Simulation summary

BeCo₄Si₈ [Pm-3m]
functional: r²SCAN
calculated VBM–CBM gap: 0.00 eV

Ta4VB2As [I4/mcm]
functional: r²SCAN
calculated VBM–CBM gap: 0.00 eV

Na3AcBi2Se6 [C2/m]
functional: r2SCAN+rVV10
calculated VBM–CBM gap: 2.38 eV

SnIn₂SrN₄ [R3m]
functional: r²SCAN
calculated VBM–CBM gap: 0.77 eV

Ti₂CuLa₄O₁₁ [P4/mmm]
functional: HSE
calculated VBM–CBM gap: 2.53 eV

TiNiTe₄ [P4/nbm]
functional: r2SCAN+rVV10
calculated VBM–CBM gap: 0.00 eV

GaNbO3 [P21], no spin
functional: r²SCAN
calculated VBM–CBM gap: 0.71 eV

TiY₂Na₃Se₆ [P-3m1]
functional: r²SCAN
calculated VBM–CBM gap: 0.69 eV